SiAsS (P-1, no. 2) was studied in r2SCAN+rVV10, where its calculated energy band gap equals 1.48 eV.

V2MgSe4 (P21/m, no. 11) was studied in r2SCAN+rVV10, where its magnetic moment per atom equals 0.57 μB/atom.

Within r2SCAN+rVV10, Zn5CN2 (P-4m2, no. 115) is found to have a formation enthalpy of -0.04 eV per atom.

Within r²SCAN, CuBa4N3 (P2/m, no. 10) is found to have a crystal density of 5.01 g/cm^3, a decomposition energy ΔEd (compound minus competing phases) of 61 meV/atom, a cohesive energy per atom of 3.82 eV per atom and a Fermi-level density of states of 0.23 per eV per atom.

Within r2SCAN+rVV10, NiAgPS4 (Pna21, no. 33) is found to have a formation enthalpy of -0.30 eV per atom.

Zn3O2 (R-3m) was studied in r²SCAN, where its crystal density equals 6.94 g/cm^3, its decomposition energy ΔEd (compound minus competing phases) equals 168 meV/atom, its cohesive energy per atom equals 3.16 eV per atom and its Fermi-level density of states equals 0.02 per eV per atom.

MoCu3O6 (P-1, no. 2) was studied in r²SCAN, where its volume per atom equals 11.2 Å³ per atom.

Within G0W0@r2SCAN, before the exciton, BeB2O4 (Pna21, no. 33) is found to have a calculated QP gap Eg (G₀W₀, no e–h interaction) of 11.59 eV.